First-principles data

## Fm-3m Rh(100) on P-3m1 BaMg2As2(0001), fit 2
r2SCAN+rVV10 results
remark: this method failed a lab check: work of separation
work of separation: 2.49 J/m²

## orthorhombic Ru₂Si(001)/orthorhombic HfGeTe₄(010) stack
r2SCAN+rVV10 results
remark: this method failed a lab check: work of separation
work of separation: 1.25 J/m²

## Fm-3m Al(111) on Pm-3m TmTl(110)
r2SCAN+rVV10 results
work of separation: 1.79 J/m²
shortest distance across: 2.82 Å
contact potential: 0.239 eV

## C49 ZrSi₂(010)/hexagonal CdSe(112̄0) stack
r2SCAN+rVV10 results
remark: this method failed a lab check: work of separation
work of separation: 1.58 J/m²